{"compound": "RuAl6Si2", "space_group": "P31m, #157", "system": "neutral V_Si, pure-element reservoirs, 27-atom supercell", "method": "r²SCAN+SOC", "formation energy [eV]": 1.40}
{"compound": "Zn6S2Se3Te", "space_group": "P-4m2", "system": "neutral Te-on-Se antisite (site 1 of 2), 24-atom cell, from the pure elements", "method": "PBEsol", "formation energy [eV]": 0.71}
{"compound": "ZrPtIn", "space_group": "F-43m, #216", "system": "neutral V_In, pure-element reservoirs, 24-atom supercell", "method": "HSE06", "remark": "doubtful: it includes the strain energy of another functional's geometry", "formation energy [eV]": 2.56}
{"compound": "Ag2Cr3TaS8", "space_group": "R-3m, #166", "system": "neutral V_Cr, pure-element reservoirs, 28-atom supercell", "method": "r²SCAN+rVV10", "remark": "doubtful: it includes the strain energy of another functional's geometry", "formation energy [eV]": 4.63}
{"compound": "FeRhNi6", "space_group": "P-6m2", "system": "neutral Rh-on-Ni antisite (site 2 of 2), 24-atom cell, from the pure elements", "method": "SevenNet-l3i5 (machine-learned potential)", "formation energy [eV]": 0.15}
{"compound": "Ga3AlAs4", "space_group": "R3m, #160", "system": "neutral V_As (site 7 of 8), pure-element reservoirs, 48-atom supercell", "method": "LDA", "remark": "doubtful: it includes the strain energy of another functional's geometry", "formation energy [eV]": 3.48}
{"compound": "MgY2Al", "space_group": "P4/mmm", "system": "neutral Al vacancy, 32-atom cell, from the pure elements", "method": "r²SCAN", "formation energy [eV]": 2.39}
{"compound": "Ti4GaAlN2", "space_group": "P-6m2", "system": "neutral O interstitial, 32-atom cell, from the pure elements", "method": "SevenNet-0 (machine-learned potential)", "formation energy [eV]": -3.04}
{"compound": "Pt5Se6Te4", "space_group": "P-1", "system": "neutral Pt vacancy (next to 6 Te), 30-atom cell, from the pure elements", "method": "r²SCAN+rVV10", "formation energy [eV]": 2.43}
{"compound": "titanium(II) telluride (TiTe)", "space_group": "P4/nmm, #129", "system": "neutral C_i, 32-atom host supercell, Ti-rich regime", "method": "r²SCAN", "remark": "doubtful: it includes the strain energy of another functional's geometry", "formation energy [eV]": 1.85}
{"compound": "Ca8PdAu5", "space_group": "I-4, #82", "system": "neutral V_Au (site 1 of 2), pure-element reservoirs, 28-atom supercell", "method": "PET-OMat-S (machine-learned potential)", "formation energy [eV]": 1.51}
{"compound": "Mg2RhIn3", "space_group": "Pmma, #51", "system": "neutral Mg_i, pure-element reservoirs, 24-atom supercell", "method": "HSE06", "remark": "doubtful: it includes the strain energy of another functional's geometry", "formation energy [eV]": 1.40}